First-principles data

An O atom (neighbours Zn at 1.95 Å (which has 4 O), In at 2.08 Å (5 O), In at 2.08 Å (5 O); 3.44 Å from the defect) at an O vacancy with one H 3.2 Å away (charge 0; as H on metal; the missing O was bonded to 3 In and 1 Ga; the metals nearest to the vacant site are In at 1.9 Å, Zn at 2.1 Å, In at 2.3 Å, Ga at 3.0 Å and Ga at 3.5 Å) in amorphous InGaZnO4 of low density (5.53 g/cm³) was studied in r2SCAN (remark: a learned potential made the glass; this form is never the stable one in HSE06), where its site-projected s spin magnetisation (PAW sphere) equals 0.006 electrons and its atomic p spin population (PAW sphere) equals 0.052 electrons.
Within optB86b-vdW on r2SCAN geometries, Zr on Sc's site in Al3Sc in Pm-3m (rich limits set by the pure elements or spontaneous vacancies, ignoring other compounds) (remark: not checked against measurements) is found to have a heat of solution of bulk zirconium at the Al-rich limit of -1.97 eV and a heat of solution of bulk zirconium at the Sc-rich limit of -0.05 eV.
The W–Lu complex (W(Hf)–Lu(Hf)) in monoclinic HfO2 (charge -1, spin 1, about C1 symmetry, nucleus: O with 2 Hf at 2.04 to 2.10 Å and 1 W at 2.07 Å, 2.07 Å from the atom with the most spin) was studied in HSE06, where its ¹⁷O A_iso equals 2.40 MHz, its anisotropic ¹⁷O hyperfine coupling constant b (A∥ = a + 2b) equals -2.85 MHz, its eQV_zz/h at the ¹⁷O nucleus equals -2.95 MHz, its η equals 0.41, its site spin magnetisation (Voronoi-cell integration) equals 0.081 electrons and its l = 0 projected spin population in the atom's PAW sphere equals -0.001 electrons.
The 24 Zn atoms in amorphous In-Zn oxide (In:Zn = 2:1) (defect-free, quenched sample 6) was studied in r2SCAN (remark: not checked against measurements; a learned potential made the glass), where its σ of the initial-state Zn 1s CLS over atoms equals 0.30 eV, its lowest initial-state Zn 1s core-level shift (CLS) with respect to the mean binding energy equals -0.76 eV and its max. initial-state Zn 1s BE shift (vs. the mean of these Zn atoms) equals 0.62 eV.
Within ωB97X-D3(BJ), the reactant complex of the gas-phase ligand exchange Ru(acac)2(CO)2 + Al(CH3)3 → Ru(acac)(CH3)(CO)2 + Al(acac)(CH3)2 (singlet; acac: acetylacetonate) is found to have a r_Ru–O (bond cleaved in the reaction) of 2.06 Å, a MBO of the Ru–O bond that breaks in the reaction of 0.72, a r_Al–C (bond cleaved in the reaction) of 1.97 Å, a MBO of the Al–C bond that breaks in the reaction of 1.08, a r(Ru–C) for the bond made in the reaction of 3.82 Å and a Mayer bond index of the Ru-C bond that the reaction creates of 0.00.
Within HSE06, Mg on Al's site next to Zn on Al's site in alpha-Al2O3 in R-3c (charge -1, spin 1/2, about C1 symmetry, nucleus: O with 2 Al at 1.86 to 1.97 Å, 1 Mg at 1.98 Å and 1 Zn at 2.08 Å, with the most spin) (remark: HSE06, which gave the structure, may spread the hole too far) is found to have a principal component of A(¹⁷O) with the smallest absolute value of 46.9 MHz, a ¹⁷O principal hyperfine coupling constant (middle by magnitude) of 47.2 MHz, a ¹⁷O principal hyperfine coupling constant (largest in magnitude) of -215 MHz and a core contribution to the ¹⁷O Fermi contact term of 73.4 MHz.
Within r2SCAN, the H–vacancy complex (H(i)–V(Al)) in w-AlN (charge -1, C1 but nearly Cs symmetry, local vibrational mode: the 3rd highest of 3, a bend or wag of H across its bond to N) is found to have a ν_harm of 953 1/cm and a harmonic frequency ω with nitrogen-15 substituted for one nitrogen-14 atom at a distance of 1.03 Å from the defect's hydrogen of 949 1/cm.
dicobalt hexacarbonyl tert-butylacetylene adsorbed on fluorinated bixbyite In2O3(111), with 3.4 bridging F per nm² (coverage 0.56 per nm², intact) was studied in RPBE-D3//r2SCAN+rVV10 (remark: not checked against measurements), where its ΔE_ads (negative means binding) equals -0.82 eV.
the P_Si–H complex near the Si(001)/HfSiO4 interface (3.2 Å inside the Si from interface 1, where its top (001) surface meets HfSiO4) was studied in r2SCAN (remark: one site in one model; not checked against measurements), where its Eb vs. free H atom (EF at Si midgap, positive if bound) equals 1.87 eV and its H binding energy with respect to the isolated atom, Fermi energy at the conduction-band edge of Si (positive if binding is favourable) equals 2.25 eV.
Cr at the coincidence interface of Rh(111) with β-Si3N4(0001) (one solute atom per 1.56 nm², matched at 25:3 surface cells, rotated by 30°, Si3N4 strained by 2% and 2%) was studied in RPBE (remark: the same calculation in r2SCAN missed its lab check; an idealized interface, with no sites tried inside the Si3N4; the fracture surfaces are metastable; includes a transfer of charge that parted faces wouldn't have), where its free-surface minus interface segregation energy per solute atom (Rice-Wang, negative = embrittling), with the solute on the Si3N4 fracture surface equals 1.13 eV.
Ir on Ti's site in tetragonal PbTiO3 in P4mm (in the growth that favours it most, with chemical potentials relative to the elements of 0 eV for Ir and -7.22 eV for Ti) was studied in r2SCAN with HSE06 band edges (remark: not checked against measurements), where its charge-state +5 formation energy (EF at the VB maximum) equals 0.63 eV, its charge-state +4 formation energy (EF at the VB maximum) equals 0.22 eV, its charge-state +2 formation energy (EF at the VB maximum) equals -0.17 eV, its charge-state +1 formation energy (EF at the VB maximum) equals 0.47 eV, its charge-state 0 formation energy (EF at the VB maximum) equals 1.56 eV and its charge-state -1 formation energy (EF at the VB maximum) equals 2.91 eV.
S substituting for Ti at the coincidence interface of C54 TiSi2(001) with N-terminated TiN(111) (one solute atom per 1.38 nm², matched at 7:19 surface cells, rotated by 4.2°, TiN strained by -3.1% and -3.6%, with a the shortest axis and c the longest) was studied in r2SCAN (remark: this method missed its lab check; an idealized interface, with no sites tried inside the TiN; may depend strongly on the coverage; the host has moments that may be an artifact; the conductor would break within itself first; the fracture surfaces are metastable), where its free-surface minus interface segregation energy per solute atom (Rice-Wang, negative = embrittling), with the solute on the TiSi2 fracture surface equals -3.74 eV and its shift in the work of separation per unit interface area due to segregation, for cleavage leaving the solute on TiSi2 equals -0.44 J/m2.
A C atom (bonded to 2 H, N and C; one of 3 alike) of intact adsorbed NEt3 on hydroxylated anatase TiO2(001) slab with 4.7 terminally bound OH per nm² of surface (at a coverage of 0.78/nm²) was studied in PBEsol ΔSCF on r2SCAN+rVV10 geometries (remark: not checked against measurements; the real surface's full reconstruction is left out; at best metastable, as a reacted form is lower), where its core-level C 1s binding-energy shift (relative to C bonded to 2 H, N and C in gaseous NEt3) equals -0.32 eV.
the gas-phase dissociative ionization e⁻ + Ta(NMe2)5 → Ta(NMe2)4 + NMe2⁺ (rearranged) + 2 e⁻ was studied in r2SCAN-D4//ωB97X-D3(BJ) (remark: not checked against measurements), where its thermochemical reaction threshold ΔE(0 K) equals 8.79 eV.
the reaction Zr(N(CH3)2)4* → Zr(N(CH3)2)3* + N(CH3)2* on Al-terminated D023-ZrAl3(110) was studied in harmonic transition-state theory on r2SCAN+rVV10//rev-vdW-DF2 (remark: the same calculation in rev-vdW-DF2 missed its lab check on barriers), where its log10(k1/s⁻¹), forward step, T = 200 °C equals 11.5, its log10(k1/s⁻¹), forward step, T = 300 °C equals 11.7, its log10(k1/s⁻¹), forward step, T = 400 °C equals 11.9, its log10 of the reverse rate constant in s⁻¹ at 300 °C, per site at unit coverages equals 0.2 and its log10 of the reaction probability per incident gas molecule at 300 °C equals 0.0.
Within DD-r2SCAN, the S–F complex (S(N)–F(N)) in α-GaN (net magnetization 1 μB (q = +2), 0 μB (q = +1)) (remark: one charge is never the lowest (negative U); the pair isn't bound at some charges; such values missed their lab check) is found to have a vertical photoluminescence energy for electron capture at charge +2 of 0.74 eV, a Franck-Condon photoionization energy for electron release from charge +1 of 2.93 eV, a vertical emission energy for radiative capture of a hole by the defect in charge state +1 of 0.76 eV and a vertical hole photoionization energy of the defect in charge state +2 of 2.95 eV.
2H-MoS2 (P63/mmc) with P on 1% of the S sites (3.7×10²⁰ cm⁻³) (bulk layered crystal, periodic array of neutral dopants, at the undoped r2SCAN+rVV10 lattice, no spin-orbit coupling) was studied in TASK on r2SCAN+rVV10 geometries (remark: not checked against measurements), where its energy of the conduction valley at K relative to the valley between Γ and K (undoped host) equals -0.072 eV and its change on doping in the energy of the conduction valley at K relative to the valley between Γ and K equals 0.001 eV.
Within PBEsol ΔSCF on HSE06 geometries, an Al atom (bonded to 1 F at 1.74 Å and 4 O at 1.82 to 1.89 Å; bonded to the added F; 2.4 Å into the amorphous Al2O3 from the interface) at an As dangling bond (backed by two Ga and one In) with added F (charge 0; 0.3 Å into the amorphous Al2O3 from the interface) in a stack of Al2O3 on In0.5Ga0.5As(110) (remark: atoms' shifts narrowly missed their lab check; one small model of the interface; the alloy is an ordered stand-in; the passivant doesn't stay bonded at the defect; the defect has rebonded away from its first site; the frozen core made Al's shifts 12% off in test molecules) is found to have an aluminum 2p binding energy minus its average over the interior of the amorphous Al2O3 lacking the defect of -0.61 eV, an initial-state Al 2p CLS vs. the mean line of the defect-free a-Al2O3 interior of -0.64 eV and a final-state term in ΔEB(Al 2p), taking the interior mean of the defect-free amorphous Al2O3 as zero of 0.03 eV.
diffusion of the interstitial F along the Σ5 (210)[001] symmetric tilt grain boundary in fluorite NiSi2 was studied in r2SCAN (remark: not checked against measurements; some host atoms leave their sites in the lowest form), where its segregation energy relative to the same defect in bulk NiSi2 (negative = favourable) equals -2.13 eV.
Within ωB97M-V/SMD//B3LYP-D4 with no outer waters, the aqueous conversion of [Bi(C5H7O2)(OH)(H2O)2]⁺ (roughly square pyramidal, singlet, ligand bound by 2 carbonyl O) to [Bi(C5H7O2)(OH)(H2O)]⁺ (seesaw, singlet, ligand bound by 2 carbonyl O) (balanced by liquid water; ligand, in any protonation state: acetylacetonate) (remark: not checked against measurements) is found to have a Gibbs energy change under standard-state conditions at 25 °C of -1.5 kJ/mol.
a shorted FeCAP made of (001)-oriented Pca21 Hf0.5Zr0.5O2 and (111)-oriented, titanium-terminated TiN electrodes (8 cation planes thick, ordered alloy, rock-salt TiN strained to fit the film, abrupt single-domain model, polarization counted from cubic fluorite, with Sc in place of all the outermost cations and 1/2 O removed for each outermost cation at its top interface, at the bottom electrode) was studied in PBEsol on r2SCAN+rVV10 geometries (remark: the same calculation in r2SCAN+rVV10 missed its lab check; a band edge may be pinned at the Fermi level; electrons in the film probably pin an interface's barrier; includes any change in the interface's bonding), where its switching-induced shift of the electron injection barrier (P away from minus toward the electrode) equals 0.39 eV.
The band of the umbrella of CH3 bonded to Hf (one mode per cell) at the reacting site after the step O-H* + Hf(MeCp)2Me(OMe) → O-Hf(MeCp)2Me* + MeOH on hydroxylated (101) face of α-cristobalite SiO2 with 4.9 OH nm⁻² present as single silanols (simulation cell of 1.6 nm²) was studied in PBEsol (remark: not checked against measurements; the product may have lower forms; rough, from few k-points), where its IR band intensity per simulation cell (sum over both field directions parallel to the surface) equals 65 km/mol.
Within HSE06-D3(BJ)//r2SCAN+rVV10, the reaction CH3* → CH2* + H* (decomposition of an adsorbed fragment; the group's H moves to a surface N atom that is three or more bonds from its site, and its C atom bonds to a surface In atom that is two bonds from its site) at two bonded surface atoms (In-CH3 and N-H) on otherwise adsorbate-free InN(11-20) surface (surface supercell of 1.40 nm²) (remark: not checked against measurements; its electronic state is in doubt) is found to have an energy of reaction to the product, lowest-energy site found of -0.34 eV.
Within ωB97M-V//ωB97X-D3(BJ), the gas-phase pre-insertion complex of AlH(CH3)2 and SiHCl leading to AlH(SiHClCH3)(CH3) (spin multiplicity 1) (remark: not checked against measurements) is found to have a relative enthalpy ΔH at 298 K (isolated reactants taken as zero) of -159.4 kJ/mol.
Within r2SCAN+rVV10, the ligand transfer F* + AlH(CH3)2 → H* + AlF(CH3)2, which hands H to a top Zr atom (originally bonded to 6 F) on (-111) crystal plane of beta-phase ZrF4, as a surface (cell area 1.80 nm²) is found to have a TS Bader partial charge on the reacting Zr atom of 2.71 e, a TS Bader partial charge on the reacting F atom of -0.84 e, a TS Bader partial charge on the reacting Al atom of 2.46 e and a TS Bader partial charge on the reacting H atom of -0.50 e.
Within PBEsol, wurtzite AlN with Ca on 8.33% of the cation sites and Zr on 8.33% of the cation sites ((0001) film at +2% biaxial strain, one quasi-random Al40Ca4Zr4N48 cell, uniform polarization reversal through the layered hexagonal structure) (remark: not checked against measurements) is found to have a polarization switching barrier of 197.8 meV per formula unit, a total energy change on polarization reversal with the dopant configuration frozen of 10.5 meV per formula unit and a spontaneous polarization Ps (half the switched charge along c) of 109.1 μC/cm².
A Co-for-Ru substitution (Co(Ru)) in tetragonal Ru2Al3 in I4/mmm was studied in optB86b-vdW on r2SCAN geometries (remark: not checked against measurements), where its Co impurity formation energy, referenced to bulk Co and bulk Ru equals 0.45 eV.
An In atom (bonded to 6 O; 2.67 Å from the defect) at interstitial H (charge -1; as a hydroxyl; nearest metals Ga at 2.3 Å, In at 2.7 Å, Zn at 2.7 Å, In at 2.9 Å and In at 3.0 Å) in non-crystalline In–Ga–Zn oxide with [In]:[Ga]:[Zn] = 2:1:3 was studied in r2SCAN (remark: not checked against measurements; a learned potential made the glass; the structure isn't a minimum in HSE06; it may ionize in a larger cell; metals trap two of the electrons, and in HSE06 such forms are almost never as stable as charge +1; without the cell's charged background, about 0.2 eV higher per unit of positive charge; with the core hole its sign may differ), where its ΔEB(In 1s, initial state) with respect to the pristine-film In average equals -0.01 eV and its defect-induced initial-state shift in the In 1s binding energy of the same atom equals 0.23 eV.
the polar Pca2₁ phase of HfO2 with 6.25 cat.% Ba and 12.5 cat.% Ta (fully relaxed, single Hf26Ta4Ba2O64 SQS) was studied in r2SCAN (remark: not checked against measurements), where its a equals 5.291 Å, its lattice parameter b equals 5.076 Å and its unit-cell parameter c equals 5.087 Å.
Within harmonic transition-state theory on RPBE//rev-vdW-DF2, the reaction SiH(CH3)3* → SiH(CH3)2* + CH3* on Pt(111) (remark: it probably has a faster way to split) is found to have a log10 of the reverse rate constant in s⁻¹ at 300 °C, per site at unit coverages of -5.0 and a log10 of the reaction probability per incident gas molecule at 300 °C of -17.8.
Within HISS, interstitial H in h-BN in P63/mmc (net spin 0 μB at charge +1 and 1 μB at charge 0) (remark: one charge is never the lowest (negative U); the carrier changes its orbital on the way; such barriers missed their lab check, and real ones can be far lower) is found to have a height of the crossing point above the initial-state minimum in the configuration coordinate diagram, hole capture at q = 0 of 0.23 eV.
Within r2SCAN, an O atom (bonded to 3 Ga at 1.83 to 1.86 Å) in amorphous indium gallium oxide with an atomic In:Ga ratio of 1:5 (undefected host, quenched structure no. 8) (remark: such values missed their lab check; a learned potential made the glass) is found to have a ¹⁷O quadrupolar coupling constant C_Q of 5.05 MHz and a quadrupole asymmetry parameter η of 0.39.